[PBEsol] Sb2Te3 [Immm], (010) surface, 6.2 Å film: surface energy σ = 0.2 J/m²
[PBE] platinum(001) surface, 7.9-Å-thick slab: surface energy σ = 1.8 J/m² [experimental value: Pt (Fm-3m): mean surface energy = 2.28 J/m² (at the melting point)]
[SevenNet-0 (machine-learned potential)] orthorhombic tridymite (silicon dioxide) [C2221], (110) face, 4.4-Å-thick slab: surface energy σ = 0.5 J/m² [experimental value: SiO2 (amorphous): mean surface energy = 0.26 J/m² (296 K, total surface energy (enthalpy), heat of solution)]
[MACE-MPA-0 (machine-learned potential)] α-cristobalite gallium orthophosphate(110) surface, 9.7-Å-thick slab: surface energy σ = 0.8 J/m²